Calculated properties

* amorphous Si3N4 with 4.3 NH2 and 4.3 NH per nm², etch step (*N)2(*NH)Si(NH2) + HF(g) → (*N)(*NH)SiF(NH2) + *NH (HF breaking the Si-N back bond (to *N)), at the Si that starts bonded to N at 1.71, N at 1.71, N at 1.81 and N at 1.85 Å, whose 1.85 Å bond breaks, 1.16 nm² cell: RPBE//r2SCAN+rVV10 (remark: r2SCAN+rVV10 missed its lab check on barriers; a higher saddle may lie on the way; its edge-sharing tetrahedra may be unusually reactive; one patch of a glass that a learned potential made; one site of one small amorphous model; the surface is metastable, as it has a lower form) activation barrier (from the adsorbed state) 1.60 eV, transition-state energy (relative to the separated reactants) 1.05 eV, reverse barrier 2.80 eV, overall barrier (largest rise from any state to a later one) 1.60 eV
* the reaction cyclo[CH2CH2CH2CH2CH2CH2]* → cyclo[CH2CH2CH2CH2CH2CH]* + H* on Ir(100): harmonic transition-state theory on rev-vdW-DF2 (remark: this method missed its lab check on barriers) log10 of the forward rate constant in s⁻¹ (200 °C) 9.4, log10 of the forward rate constant in s⁻¹ (300 °C) 9.9, log10 of the forward rate constant in s⁻¹ (400 °C) 10.3, log10 of the backward rate constant in s⁻¹ (300 °C, per site at unit coverages) 6.5, log10 of the reaction probability per collision from the gas (300 °C) 0.0
* SiO2 on 4H-SiC(1-100), interstitial H (charge +1; 1.3 Å into the amorphous SiO2 from the interface; nearest its centre are H at 0.0 Å, O at 1.0 Å and O at 1.5 Å) in a stack: PBEsol on HSE06 geometries (remark: atoms' shifts narrowly missed their lab check; one small model of the interface) initial-state Si 2p binding-energy shift caused by the defect (one atom 2.7 Å from the defect's centre) 0.93 eV, initial-state O 1s binding-energy shift caused by the defect (one atom 2.7 Å from the defect's centre) 0.72 eV, initial-state O 1s binding-energy shift caused by the defect (mean over 2 atoms 3.1 Å from the defect's centre) 0.73 eV, initial-state C 1s binding-energy shift caused by the defect (one atom 3.3 Å from the defect's centre) 0.61 eV, initial-state O 1s binding-energy shift caused by the defect (one atom 3.3 Å from the defect's centre, the lower in value of 2 sorts there) 0.45 eV, initial-state O 1s binding-energy shift caused by the defect (one atom 3.3 Å from the defect's centre, the higher in value of 2 sorts there) 0.51 eV
* amorphous oxide with a metal composition of In:Ga:Zn = 5:1:6, O atom (bonded to 1 In and 3 Zn; 2.59 Å from the defect) at an O vacancy with one H 3.3 Å away (charge -1; as H on metal; the missing O was bonded to 2 In and 2 Zn; the metals nearest to the vacant site are In at 1.6 Å, Zn at 1.8 Å, Zn at 2.0 Å, Zn at 2.3 Å and Zn at 3.6 Å): r2SCAN meta-GGA (remark: not checked against measurements; a learned potential made the glass; it may ionize in a larger cell; metals trap two of the electrons, and in HSE06 such forms are almost never as stable as charge +1; without the cell's charged background, about 0.2 eV higher per unit of positive charge; with the core hole its sign may differ) initial-state O 1s binding-energy shift (relative to its element's mean in the defect-free film) -0.33 eV, initial-state O 1s binding-energy shift (relative to the same atom without the defect) -0.07 eV